Calculated properties

## monoclinic In₂SeTe₂ (Cc, monoclinic)
r2SCAN+rVV10 results
static dielectric constant: 12.4